First-principles data

ScGaAl2N4 (space group Cm), at 10 GPa; DFT (PBE); d_max from Al to its first coordination shell 1.940 angstrom; volumetric strain -5.202 %
Al4ZrC4 (space group P-3m1), at 8 GPa; DFT (PBE); DOS near E_F (about ±0.4 eV) 0.120 states/eV per atom
Ga3PAs2 (space group Imm2); GFN1-xTB (tight binding) (remark: without LO-TO splitting); highest Γ-point phonon frequency 308 1/cm
PtCo3SnS2 (space group R-3m); PET-OMat-S (machine-learned potential); frequency of the lowest Γ-point optical mode (negative values denote imaginary frequencies) -48.72 1/cm
TaRuZn2 (space group Fm-3m); DFT (PBEsol); frequency of the lowest Γ-point optical mode (negative values denote imaginary frequencies) 114.1 1/cm
Zn3SeTe2 (space group P3m1); DFT (PBEsol); orientationally averaged effective hole mass (harmonic average) 0.202 mₑ
cadmium metaarsenate (space group P-31m), +1% biaxial strain in the (0001) plane; HSE06+D3(BJ); calculated direct gap E_g,dir 4.102 eV
In3TeSeS (space group Cm), at 3 GPa; r2SCAN+D3(BJ); orientationally averaged effective hole mass (harmonic average) 0.269 mₑ